{"formula": "IrCl(CO)3* → IrCl(CO)2* + CO* on Ir(111) precovered with 6.8 Cl atoms/nm²", "case": "slab area 1.03 × 10⁻¹⁴ cm² per cell", "xc": "rev-vdW-DF2", "remark": "the layer rearranges into a higher form than its reference, and a lower one may exist", "dTS(Ir-C), breaking bond [angstrom]": 2.97, "absolute value of the transition-state imaginary frequency, frozen slab [cm⁻¹]": 132, "net charge on the adsorbate at the saddle point (Bader partitioning) [e]": -0.03, "zero-point energy contribution to the forward activation barrier [eV]": -0.01}
{"formula": "adsorbate-free Ni (111) facet", "case": "C atom (in CO; bonded to O, and to 3 Ni of the surface) of reacted Mo(CO)6 (split into C5MoO5 (on Ni) and CO (on Ni)), coverage = 1.20/nm2", "xc": "RPBE ΔSCF on r2SCAN+rVV10 geometries", "remark": "its lab check passed, but had no case like this; other products may be lower", "EB(C 1s) (EF = 0, calibrated to one experimental line) [eV]": 285.20}
{"formula": "A-type lanthanum oxide", "case": "Si_{La}, spin magnetic moments of 0 and 1 μB in charge states +1 and 0, respectively", "xc": "r²SCAN", "remark": "one charge is never the lowest (negative U); depends on the cell's size; this method missed its lab check", "(+1/0) donor level above the valence band [eV]": 3.96, "(+1/0) donor level below the conduction band [eV]": 0.26}
{"formula": "reaction Ti(CH3)2Cp2(g) + 10 SiH2Cl2(g) → TiSi(s) + CpH(g) + 2 SiHCl3(g) + 7 SiCl2(g) + 7 CH4(g)", "xc": "RPBE//rev-vdW-DF2", "remark": "this method missed its lab check, putting depositions too far uphill", "reaction energy from total electronic energies [eV]": 1.07, "free energy of reaction, ΔGr, at 200 °C and a partial pressure of 1 bar for each gas [eV]": -2.53, "free energy of reaction, ΔGr, at 300 °C and a partial pressure of 1 bar for each gas [eV]": -3.41, "free energy of reaction, ΔGr, at 400 °C and a partial pressure of 1 bar for each gas [eV]": -4.26}